DFT results

| Crystal | System | Functional | Remark | Oxygen-17 quadrupolar coupling C_Q [MHz] | Quadrupolar asymmetry parameter ηQ |
|---|---|---|---|---|---|
| amorphous phase of InGaZnO₄ (270 K/ps quench) | O atom (bonded to 3 In and 1 Zn; 3.20 Å from the defect) at an O vacancy holding one H (charge -1; as H on metal; the missing O was bonded to 1 In, 1 Ga and 1 Zn; nearest metals Zn at 1.6 Å, In at 2.0 Å, Ga at 2.5 Å, Zn at 3.1 Å and Zn at 3.5 Å) | DFT-r2SCAN | such values missed their lab check; a learned potential made the glass; it may ionize in a larger cell; metals trap two of the electrons, and in HSE06 such forms are almost never as stable as charge +1; includes a lasting rearrangement of the glass | -1.47 | 0.59 |